DFT-r2SCAN predicts that W3Co3C (space group Fd-3m) has a mean Bader basin volume V_Bader of W of 14.0 Å3, a mean Bader basin volume V_Bader of Co of 10.9 Å3 and a mean Bader basin volume V_Bader of C of 9.4 Å3.
r2SCAN+U gives monoclinic Na2CuV2O4F6·2H2O (space group P21/c) a mean atoms-in-molecules (AIM) charge on Na of 0.91 e, a mean atoms-in-molecules (AIM) charge on Cu of 1.36 e, a mean atoms-in-molecules (AIM) charge on V of 2.39 e, a mean atoms-in-molecules (AIM) charge on O of -1.00 e, a mean atoms-in-molecules (AIM) charge on H of 0.64 e and a mean atoms-in-molecules (AIM) charge on F of -0.76 e.
r2SCAN+U predicts that monoclinic RbPuO4 (space group P21/c) has a mean atoms-in-molecules (AIM) charge on Rb of 0.90 e, a mean atoms-in-molecules (AIM) charge on Pu of 2.79 e and a mean atoms-in-molecules (AIM) charge on O of -0.92 e.
DFT-r2SCAN predicts that tetragonal Ba2Al4Ge3Si (space group P-4m2) has a spectral position of the reflectivity minimum of 660 nm and a minimum reflectance of the dip of 51 %.
DFT-r2SCAN predicts that ScVN2 (space group P63/mmc) has a Pugh's ductility index (B/G) of 1.38, a longitudinal wave velocity of 10.0 km/s, a transverse elastic wave velocity vt of 6.09 km/s, an average elastic wave velocity vm of 6.73 km/s, a Debye temperature TD of 940 K and a minimum lattice thermal conductivity κ_min of 2.7 W/mK.
r2SCAN+rVV10 predicts that monoclinic C16H12CoN6S2 (space group C2/c) has a heat of formation of 0.03 eV atom⁻¹.
r2SCAN+rVV10 gives monoclinic CmSb3S6 (space group P21/m) a heat of formation of -0.81 eV atom⁻¹.
r2SCAN+U gives monoclinic MgMn2V4O12 (space group C2) a net spin moment of 0.00 μB/atom.